Calculated properties

Pb2 S1 Se3 Sn2 (space group #99), (110) surface plane, 9.0 Å film
functional: HSE06 hybrid DFT
E_vac − E_CBM: 3.42 eV

Cu1 S1 Tl1 (space group #129), two-dimensional structure, 2 layers
functional: HSE06 hybrid DFT
E_vac − E_CBM: 2.39 eV

Cs₂PtF₆ (caesium hexafluoroplatinate(IV)) (space group #164), (11-20) surface plane, 12.4 Å film
functional: DFT (PBEsol)
E_vac − E_CBM: 3.86 eV

As1 Cd1 Cs2 H1 (space group #11), (100) surface plane, 14.5 Å film
functional: HSE06 hybrid DFT
E_vac − E_CBM: 0.79 eV

Br2 Cs1 In1 (space group #15), (001) surface plane, 16.7 Å film
functional: DFT (PBEsol)
E_vac − E_CBM: 2.24 eV

CuTa₂O₆ (copper(II) tantalate) (space group #2), (001) surface plane, 17.8 Å film
functional: DFT (PBEsol)
remark: not the ground state
E_vac − E_CBM: 4.37 eV

Cd2Zn2S3Te (space group R3m), (11-20) surface, 10.1 Å film
functional: N12-SX
E_vac − E_CBM: 3.41 eV

Hg1 S2 Sn1 (space group #164), (11-20) surface plane, 9.1 Å film
functional: HSE06 hybrid DFT
E_vac − E_CBM: 4.31 eV